First-principles data

TiB$_2$(0001)/w-Ga$_{0.67}$Sc$_{0.33}$N(0001)/TiB$_2$(0001) junction in short circuit with B termination of both electrodes, 8 cation layers, ordered alloy with the minority cation in zigzag chains, AlB$_2$-structure TiB$_2$ electrodes strained to the film's in-plane lattice, single domain / r2SCAN+rVV10 (remark: not checked against measurements; the electrode is strained by up to 5.3%; an electrode reconstructed; an interface reacted) / E$_z$ in the film (+z along the out-of-plane polarization) 5.1 MV/cm
hydroxyl-covered monoclinic ZrO$_2$(001) with 7.5 bridged OH groups per nm², band of the umbrella of CH3 bonded to Si (3 modes per cell) at the reacting site after the step O-H* + SiMe3(NMe2) → O-SiMe3* + HNMe2, simulation cell of 1.1 nm² / DFT (PBEsol) (remark: not checked against measurements; the product may have lower forms) / infrared intensity I$_⊥$ (per cell, field perpendicular to the surface plane) 19 km/mol
the gas-phase abstraction VCl4 + SiH3 → VCl3 + SiH3Cl / ωB97X-D3(BJ) / ΔS of reaction at 1 bar and 298 K 14.0 J/(mol K)
Mg-Zr co-doped h-BN-like AlN (8.33% Mg, 8.33% Zr of cation sites), constrained to be planar, film constrained in plane to the (0001) net of the wurtzite phase, equibiaxial strain -3%, alloy modeled by one Al$_{40}$Mg$_4$Zr$_4$N$_{48}$ SQS / DFT (PBEsol) (remark: not checked against measurements) / a-axis lattice constant 3.087 Å / c 4.679 Å
wurtzite ZnO (space group P63mc), Na on Zn's site next to S on O's site, in its lowest form at each charge / DFT (r2SCAN) (remark: not checked against measurements) / lowest eigenvalue of the elastic dipole tensor in charge state +1, with the Fermi level at the VBM (positive for lattice expansion) 10.9 eV / intermediate principal component of the defect elastic dipole in charge state +1, Fermi energy at the valence-band maximum, positive for a defect that expands the host 17.8 eV / largest eigenvalue of the defect force-dipole tensor at charge +1, with the Fermi level at the valence band edge (positive when the defect expands the lattice) 20.5 eV
4H-SiC(11$\bar{2}$0) with 3.7 Br per nm² adsorbed onto the initially bare surface, cell area 1.07 nm² / r2SCAN+rVV10 / average Bader charge on added Br atoms coordinated to 1 Si -0.71 e / r(Br-Si), average bond length for added Br atoms bonded to 1 Si 2.233 Å
perovskite (SrTiO$_3$)_8 cell with 1 O missing and Er occupying 2 of the Ti positions, stress-free P1 cell, most stable ordering found, pseudocubic frame with a ≤ b ≤ c / DFT (LDA) (remark: the same calculation in PBEsol on the r2SCAN+rVV10 structure missed its lab check) / ε$_∞$,aa 5.03 / b-axis optical permittivity 5.17 / optical dielectric constant along the c axis 4.84
gaseous Ti(OtBu)4⁻, doublet, anion of: tetrakis(tert-butoxo)titanium / ωB97X-D3(BJ) / Hirshfeld partial charge on titanium 0.46 e / Hirshfeld charge on each tert-butoxo ligand -0.36 e / Hirshfeld spin on Ti 0.87 / Hirshfeld spin population on each tert-butoxo ligand 0.03
Zn at the Σ11 (332)[1-10] symmetric tilt grain boundary in fcc Cu, substituting for Cu 3.6 Å from the boundary plane, one solute atom per 1.20 nm² / DFT (r2SCAN) (remark: this method missed its lab check) / segregation energy relative to a substitutional site in bulk Cu (negative = favorable segregation) -0.04 eV
clean Al(111), ordered monolayer of the phosphonic acid C8H19O3P (R-PO(OH)2 → RPO3H* + ½ H2, R = octyl) / optB88-vdW on rev-vdW-DF2 geometries (remark: not checked against measurements; a thicker slab binds a little more weakly; a small difference, which magnifies errors) / energy change per molecule added on taking the packing density from 3.63 to 4.15 per nm² (negative if energy is released) -3.2 eV / energy change per molecule added on taking the packing density from 4.15 to 4.84 per nm² (negative if energy is released) -3.2 eV
amorphous In-Ga oxide (In:Ga = 1:2), O atom (bonded to 2 In and 1 Ga; 3.75 Å from the defect) at interstitial H (charge -1; as H on metal; nearest metals In at 1.8 Å, In at 1.9 Å, Ga at 2.6 Å, Ga at 3.0 Å and Ga at 3.1 Å) / DFT (r2SCAN) (remark: such values missed their lab check; a learned potential made the glass; usually not the lowest form at this charge; includes a lasting rearrangement of the glass) / ¹⁷O quadrupole coupling constant (C_Q) 5.24 MHz / quadrupole asymmetry parameter η 0.38
ordered Mg$_{0.75}$Cd$_{0.25}$Te (space group P$\bar{4}$3m, No. 215), Sb substitutional on Te, atomically ordered alloy, growth limit most favourable to defect formation, antimony and tellurium chemical potentials of 0 and -0.87 eV, respectively, measured from the elements / r2SCAN+rVV10 with HSE06 band edges (remark: the defect may not keep this charge in a larger cell; an unsure finite-size correction; not checked against measurements) / formation energy E$_f$ of the defect with charge +5 for a Fermi level at the top of the valence band 1.82 eV / formation energy E$_f$ of the defect with charge +4 for a Fermi level at the top of the valence band 1.47 eV
cyclo[CCHCH(O)CHCH] adsorbed on Pt(111) / rev-vdW-DF2 / shortest O–Pt bond length between adsorbate and surface 2.02 Å / shortest C–Pt bond length between adsorbate and surface 1.97 Å / d_O–C of the adsorbed species 1.39 Å / longest C-C bond length in the adsorbate 1.57 Å
protolytic elimination of HI from HfI$_4$ + CH$_3$CH$_2$OH to form Hf(CH$_3$CH$_2$O)I$_3$ in the gas phase / transition-state theory with Eckart tunneling on PW6B95-D3(BJ)//ωB97X-D3(BJ) (remark: the same calculation in ωB97M-V missed its lab check on rates) / base-10 logarithm of the limiting high-pressure rate constant k$_∞$ in cm³ molecule⁻¹ s⁻¹ at 100 °C -14.5 / base-10 logarithm of the limiting high-pressure rate constant k$_∞$ in cm³ molecule⁻¹ s⁻¹ at 200 °C -14.4 / base-10 logarithm of the limiting high-pressure rate constant k$_∞$ in cm³ molecule⁻¹ s⁻¹ at 300 °C -14.3 / base-10 logarithm of the limiting high-pressure rate constant k$_∞$ in cm³ molecule⁻¹ s⁻¹ at 400 °C -14.2
amorphous In-Zn oxide (In:Zn = 1:5), Zn atom (with a share of the trapped electrons; neighbours O at 2.05, 2.08 and 2.34 Å; H at 2.16 Å; nearest metal Zn at 2.52 Å; 1.7 Å from the defect) at an O vacancy holding one H (charge -1; as H on metal; the missing O was bonded to 1 In and 3 Zn; nearest metals Zn at 1.7 Å, Zn at 1.9 Å, In at 2.1 Å, Zn at 2.6 Å and Zn at 2.9 Å) / HSE06 ΔSCF on r2SCAN geometries (remark: not checked against measurements; a learned potential made the glass; it may ionize in a larger cell; metals trap two of the electrons, and in HSE06 such forms are almost never as stable as charge +1; without the cell's charged background, about 0.2 eV higher per unit of positive charge) / zinc 2p core-level binding energy minus its mean value in the film without defects -0.32 eV
reaction 2 [Al(CH3)2Cl]2(g) + NiCl2(g) → NiAl(s) + 3 Al(CH3)Cl2(g) + 5 CH3(g) / RPBE//rev-vdW-DF2 (remark: this method missed its lab check, putting depositions too far uphill) / reaction free energy ΔG(T = 200 °C, p$_i$ = 1 bar for each gas) 2.15 eV
the aqueous cleavage of the Ge-Ge bond of Ge(GeH3)3-GeH3 (a cluster model of germanium) by water (helped by H3PO4), 3 further explicit waters, etchant at 1 mol/L, direct path with no adduct / ωB97M-V/C-PCM//B3LYP-D4 (remark: this method missed its lab check; ωB97M-V's barriers for Ge and SiGe are far above those from measured etch rates) / ΔG‡(25 °C, largest rise from reactants or any earlier minimum) 196.4 kJ mol⁻¹ / lg(k/s⁻¹) per bond from Eyring theory at 25 °C and c(etchant) = 1 mol/L -21.6
clean Ir(111), C atom (in C8H20N2Si; bonded to 2 H, N and C; one of 4 alike) of reacted SiH2(NEt2)2 (split into C8H20N2Si (on Ir) and 2 × H (on Ir)), coverage 0.63 × 10¹⁴ cm⁻² / r2SCAN on r2SCAN+rVV10 geometries (remark: other products may be lower; a charge-transfer final state, so the main line may lie higher) / atoms-in-molecules (AIM) charge on C with the core vacancy present and its charge counted -0.73 e / Bader electrons gained by the adsorbate upon core-hole creation (overestimates the charge transfer) 0.51
clean (0001) facet of α-Al$_2$O$_3$, reaction AlCl3(N2H4)* + N2H4(g) → AlCl3(N2H4)2* at a top Al atom (originally bonded to 3 O), cell area 1.37 nm² / r2SCAN+rVV10 (remark: not checked against measurements; a state may be metastable) / ΔE of ligand uptake -2.34 eV
cubic AsGa, Sn substitutional on As, q = +1, spin state 2S = 2 / DFT (r2SCAN) (remark: rough, as its electronic state depends on the k-points; sensitive to a small gap between the defect's levels) / smallest eigenvalue of the on-site force-constant matrix of Sn 7.7 eV/Å² / on-site IFC of Sn (intermediate axis) 7.7 eV/Å² / on-site spring constant k$_{max}$ of tin in the direction of greatest stiffness 11.4 eV/Å²
activated complex through which Cl2 oxidatively adds to RhCl3 in the gas phase to yield RhCl5, singlet path / ωB97X-D3(BJ) (remark: spin-contaminated) / imaginary frequency magnitude 24 1/cm / total Hirshfeld charge of the reactant 1 fragment 0.22 e / absolute net spin population of the first-reactant fragment 0.83
zinc-blende GaP, Cu at an interstitial site, net charge +1 e / HSE06 (partly with r2SCAN force constants) + T-matrix (remark: not checked against measurements; the defect's scattering is probably a little low; a charged defect's resonance can depend on the cell's size) / frequency of the lowest phonon-scattering resonance, sharp or broad, determined from scattering phase shifts 2.1 THz
product complex of the gas-phase ligand exchange Ir(CH2CHCH2)(CO)3 + SiH3N(CH3)2 → Ir(N(CH3)2)(CO)3 + SiH3CH2CHCH2, S = 0 / r2SCAN-D4//ωB97X-D3(BJ) (remark: not checked against measurements) / relative enthalpy at 298 K (vs. separated reactants) 53.0 kJ mol⁻¹
Zr at the Σ11 (113)[1-10] symmetric tilt grain boundary in fcc Rh, one solute atom per 0.84 nm² / DFT (PBEsol) (remark: only its sign in r2SCAN was checked against measurements) / Rice-Wang change in cleavage work per impurity atom (negative when embrittling), impurity at its minimum-energy site on either cleaved surface -0.26 eV
a-InGaO (In:Ga = 1:1), In atom (neighbours O at 2.07, 2.13, 2.21, 2.23, 2.27 and 2.30 Å; nearest metal Ga at 3.02 Å; 4.58 Å from the defect) at an O vacancy with one H 3.1 Å away (charge 0; as H on metal; the missing O was bonded to 1 In and 2 Ga; the metals nearest to the vacant site are Ga at 1.9 Å, Ga at 2.2 Å, In at 2.2 Å, Ga at 2.6 Å and Ga at 3.5 Å) / HSE06 on r2SCAN geometries (remark: not checked against measurements; a learned potential made the glass; it may ionize in a larger cell; this method's Ga and In couplings were 30 to 70% too small in two measured radicals; the isotropic part lacks core polarization; this form is never the stable one in HSE06) / A$_{iso}$(¹¹⁵In) 119 MHz / smallest-magnitude eigenvalue of the In-115 hyperfine matrix 117 MHz / principal hyperfine parameter A$_{ii}$ of ¹¹⁵In (second largest in magnitude) 117 MHz / principal ¹¹⁵In hyperfine coupling constant of greatest magnitude 123 MHz
uncovered (100) face of Si$_{0.5}$Ge$_{0.5}$, reconstructed into asymmetric dimers with primitive (2×2) periodicity, O atom (bonded to Mo) of intact adsorbed MoO2Cl2, coverage 0.82 × 10¹⁴ cm⁻² / PBEsol ΔSCF on r2SCAN+rVV10 geometries (remark: not checked against measurements; one random arrangement of the alloy; at best metastable, as a reacted form is lower; less sure, as electrons probably drifted into a level that the hole pulls down) / O 1s binding energy shift relative to O bonded to Mo in gas-phase MoO$_2$Cl$_2$ -2.47 eV
wurtzite AlN:Si with 6.25% cation-site substitution and 2.08% of cation sites vacant for charge compensation, biaxially strained (+2%) (0001) film, single Al$_{44}$Si$_3$N$_{48}$ SQS, coherent polarization reversal through the layered hexagonal phase / r2SCAN+rVV10 / transition-state cell volume normalised by the number of cation sites 18.57 Å³ / c/a (TS) 1.364 / theoretical E$_g$ (at the transition state) 3.86 eV
monoclinic HfO$_2$ (space group P2$_1$/c, No. 14), F at an interstitial site neighboring a Nb substitutional on Hf, charge -2, spin 1, about C1 symmetry, nucleus: Hf with 7 O at 2.03 to 2.35 Å and 1 F at 2.27 Å, 3.38 Å from the atom with the most spin / hybrid DFT (HSE06) / net spin within the atom's Voronoi cell 0.005 electrons / d-orbital spin population in the atom's PAW sphere 0.005 electrons
interstitial O defect in the near-interface region of an amorphous Al$_2$O$_3$/bixbyite In$_2$O$_3$(001) stack, 0.4 Å from interface 2 in a-Al$_2$O$_3$, coordinated by 2 Al and 1 In in the +2 charge state and by 4 Al in the -2 charge state / DFT (r2SCAN) (remark: one site in one model; a metastable level in HSE06; the glass itself may hold the carrier; the defect moves or rebonds away from this site; its depth differs with its charge; the same calculation in HSE06 missed its lab check) / E(0/-1) − E$_V$ in bixbyite In$_2$O$_3$ 1.55 eV
HF-exposed β-Si$_3$N$_4$(0001) with 6.0 OH/nm² and 6.0 NH/nm², after 5.3 HF/nm² had adsorbed, cell area 1.50 nm² / rev-vdW-DF2//r2SCAN+rVV10 (remark: a rebuilt layer, which a real surface needn't reach; the starting surface has a lower form) / shift of the vacuum level from the unmodified surface, relative to the potential deep in the slab -1.09 eV
singly charged C$_4$H$_5$O$_5$ anion in the aqueous phase, singlet, protonated at alcohol O and carboxyl O; ligand, in any protonation state: L-malate / ωB97M-V/SMD//B3LYP-D4 with no outer waters / E$_{HOMO}$ -9.689 eV / LUMO eigenvalue (state may have diffuse character) 0.960 eV / continuum solvation energy -285.2 kJ mol⁻¹ / dipole moment relative to the centre of mass 11.01 D
non-crystalline Nb$_2$O$_5$, reaction Nb-O + HF → Nb-F + H-O of one molecule with one Nb-O bond, lowest identified by screening such bonds / PBE0-D3(BJ) on r2SCAN+rVV10 geometries (remark: the same calculation in r2SCAN+rVV10 missed its lab check on reaction energies; a learned potential made the glass; the search is unsure in glasses with a metal; the attacked bond doesn't fully break) / reaction energy relative to the gas-phase molecule and the pristine glass (negative = exothermic) -1.54 eV